DFT results

When a Wulff-shaped particle of non-polar orthorhombic (Pbcn) HfO2 (with water at a chemical potential of -1.0 eV from a free molecule's energy at 0 K, from bulk and surface energies alone) is calculated with PBEsol on r²SCAN+rVV10 geometries (remark: the same calculation in r2SCAN+rVV10 missed its lab check; rough under about 2 nm), the equivalent sphere diameter below which it is more stable than the monoclinic (P21/c) phase (at that phase's density) is 0.69 nm.